Simulation summary

According to r²SCAN+rVV10, the reaction Ru(tmm)(CO)3 → C7H5O3Ru* + H* (by C-H scission; Ru(tmm)(CO)3 = tricarbonyl(trimethylenemethane)ruthenium) at a full inhibitor layer of trimethylamine (bound by NMe3 → C3H8N* + ½ H2; 3.2 per nm²), less one molecule per cell, on bare Ru(0001) (1.57 nm² cell) (remark: not checked against measurements; other bonds change too; the top may be a constrained point on the way into the layer) has a transition-state energy (relative to the separated reactants) of -0.41 eV and a shift of the transition-state energy by the inhibitor (inhibited less uninhibited surface, each at its best site) of 3.22 eV. At the ωB97M-V//r²SCAN+rVV10 level, the reaction O-H* + HfCp2Me2 → O-Hf(C5H5)Me2* + CpH (HfCp2Me2 = bis(cyclopentadienyl)dimethylhafnium) on hydroxylated m-ZrO2(-111) with 4.5 bridging OH/nm² (cell footprint 1.33 nm²) (remark: r2SCAN+rVV10 missed its lab check on barriers; a lower path may exist) shows a transition-state energy (relative to the separated reactants) of -0.16 eV.